Computed values

PBE gives K2LiSbS3 in Cc a net magnetization of 0.0 μ_B/atom.

r2SCAN predicts that Mn<sub>4</sub>PdCu in P4/mmm has a net magnetization of 0.0 μ_B/atom.

r2SCAN predicts that BaBe2(BO3)2 in C2/c has a net magnetization of 0.0 μ_B/atom.

r2SCAN+rVV10 predicts that NiRuTaTe<sub>2</sub> in P1 has a net magnetization of 0.0 μ_B/atom.